Formula  System  Functional  Remark  Root-mean-square width of the entire electron spin resonance spectrum arising from indium, gallium and hydrogen hyperfine interactions [mT]  Residual In, Ga and H hyperfine-induced ESR width without the dominant nucleus (SD of the full spectrum about its centre) [mT]  Spin participation number divided by the number of atoms in the cell (N ≈ 170)
InGaZnO₄ (amorphous)  O vacancy (charge +1; the missing O was bonded to 1 Ga and 3 Zn; nearest metals Zn at 1.8 Å, Zn at 1.9 Å, Zn at 2.6 Å, Ga at 3.0 Å and In at 3.4 Å)  HSE06 on r2SCAN geometries  not checked against measurements; a learned potential made the glass; this form is never the stable one in HSE06  9.2  7.4  0.042